The (010) surface of Sc3In2Se6 in C2/m (11.5 Å film) was studied in DFT-LDA, where its calculated band gap equals 0.0 eV.
Within HSE, perovskite lanthanum lutetium oxide is found to have a calculated band gap of 6.4 eV. Experimentally, it has an optical gap of 5.6 eV (perovskite).
orthorhombic Y₂GeAs in Cmcm, No. 63 was studied in HSE, where its calculated band gap equals 0.0 eV.
Within r²SCAN, rhombohedral Sr₃Zn₃Si₂Ge in R32, No. 155 is found to have a calculated band gap of 0.0 eV.
Within vdW-DF2, a (110)-oriented slab of TiTe₄ (≈14 Å thick, Te → Se substitution at the outermost Te sites) is found to have a calculated band gap of 0.0 eV.
Within HSE, orthorhombic PbBrI in Pnma, No. 62 is found to have a calculated band gap of 3.4 eV.
Within TASK, the (100) surface of In3P2As in Pmn21 (6.3 Å film) is found to have a calculated band gap of 1.4 eV.
the (110) cubic TiIrPdCu surface in F4̄3m, No. 216 (thickness t = 6.4 Å) was studied in HSE12s, where its calculated band gap equals 0.0 eV.